First-principles data

When Pd$_9$Te$_{16}$N$_2$ (R3m, no. 160) (distant dopant pair) is calculated with N12 (remark: doubtful: it includes the strain energy of another functional's geometry), the E(pair) − E(isolated defects) is -0.148 eV. When Ag$_2$In$_9$Pb (C2/m, no. 12) (distant dopant pair) is calculated with DFT (PBEsol) (remark: doubtful: the k-mesh, or the interpolation on it, may be too coarse), the E(pair) − E(isolated defects) is -0.045 eV. We ran r2SCAN+SOC on Mg$_3$Al$_2$Cd$_{16}$Te$_{21}$ (Cm, no. 8) (distant dopant pair) (remark: doubtful: it includes the strain energy of another functional's geometry) and found that its E(pair) − E(isolated defects) is 0.180 eV. When In$_6$Al$_5$GeP$_{10}$Sb$_2$ (Cm, no. 8) (distant dopant pair) is calculated with DFT (PBEsol) (remark: doubtful: the reference from which the result counts may be unsound), the E(pair) − E(isolated defects) is 0.196 eV. When ZrV$_9$Mo$_2$Si$_4$ (P1, no. 1) (near pair) is calculated with r2SCAN meta-GGA (remark: doubtful: the cells may differ in a second way, such as a distortion that only some of them made, so their differences needn't come from the stated change), the E(pair) − E(isolated defects) is -0.490 eV. When Rb2K4Tl2SeCl7 (P1) (far pair) is calculated with Hartree-Fock (remark: doubtful: it includes the strain energy of another functional's geometry), the E(pair) − E(isolated defects) is -1.312 eV. When Pd7SeTe8 (P3m1) (close pair) is calculated with PET-OMat-S (machine-learned potential), the E(pair) − E(isolated defects) is -0.101 eV. We ran HISS on Mg$_9$AlPd$_4$Cu$_2$ (P1, no. 1) (distant dopant pair) (remark: doubtful: it includes the strain energy of another functional's geometry) and found that its E(pair) − E(isolated defects) is 0.125 eV. When Ir8Al7Co (I4/mmm) (close pair) is calculated with HISS (remark: doubtful: it includes the strain energy of another functional's geometry), the E(pair) − E(isolated defects) is 0.585 eV. When Na$_7$PbLi$_8$S$_8$ (C2/m, no. 12) (near pair) is calculated with DFT (PBEsol), the E(pair) − E(isolated defects) is -1.067 eV. When Sr$_7$CaSb$_2$As$_2$ (Imma, no. 74) (distant dopant pair) is calculated with rev-vdW-DF2 (remark: doubtful: it includes the strain energy of another functional's geometry), the E(pair) − E(isolated defects) is -0.028 eV. We ran r2SCAN meta-GGA on Li$_2$Ni$_{13}$Au$_5$ (C2/m, no. 12) (middle pair) (remark: doubtful) and found that its E(pair) − E(isolated defects) is 0.141 eV.